First-principles data

r2SCAN+rVV10 gives a free-standing graphene sheet with a six-atom vacancy (one ring), N substituted at its 6 edge sites and one CO molecule on top (in its physisorption well) a COM–sheet midplane separation of 2.16 Å, an in-plane c.m. offset from the middle of the defect of 0.23 Å, an angle between the line from the molecule's O to its C and the normal that points away from the sheet of 84 degrees, a charge carried by the molecule according to Bader partitioning of -0.01 e, a minimum distance between C of the molecule and N of the sheet of 3.09 Å and a minimum distance between O of the molecule and N of the sheet of 3.37 Å.